Computed values

(101̄2)-oriented ZnHfN₂ surface [No. 156] by r2SCAN -> surface energy γ 1.52 J/m²
(112̄0)-oriented Ca₄GeO₆ surface [No. 167] by r2SCAN -> surface energy γ 1.05 J/m²
ZrFe3 [R-3m], (01-18) surface by r2SCAN -> surface energy γ 2.32 J/m²
(111)-oriented ScB₃O₆ surface [No. 5] by r²SCAN+rVV10 -> surface energy γ 0.69 J/m²
(010)-oriented Ca₇SnN₆ surface [No. 72] by r2SCAN -> surface energy γ 1.14 J/m²
(103)-oriented Gd₂Cu₂As₃O surface [No. 11] by r2SCAN -> surface energy γ 1.00 J/m²
(101̄4)-oriented O3-potassium chromite surface by r²SCAN+U -> surface energy γ 0.69 J/m²
(101̄1)-oriented Nb₃AlC₂ surface [No. 194] by r²SCAN+rVV10 -> surface energy γ 2.66 J/m²
(0001)-oriented BiMgO₃ surface [No. 146] by r2SCAN -> surface energy γ 0.58 J/m²
YNiIn2 [Cmcm], (021) surface, no spin by r2SCAN -> surface energy γ 1.16 J/m²
(101̄0)-oriented TiCrAs₂ surface [No. 164] by r2SCAN -> surface energy γ 1.19 J/m²
(111̄)-oriented Cr₅Se₈ surface [No. 12] by r2SCAN -> surface energy γ 0.45 J/m²
Mn₃O₅(OH) [No. 8], (100)-oriented surface by r2SCAN (remark: may be polar) -> surface energy γ 0.93 J/m²
(041)-oriented BaCd₄Ge₂ surface [No. 65] by r2SCAN -> surface energy γ 0.52 J/m²
AgMg2AlTe4 [I-42m], (110) surface by r2SCAN -> surface energy γ 0.36 J/m²
(130)-oriented Zr₄TlC₂ surface [No. 63] by r2SCAN -> surface energy γ 1.57 J/m²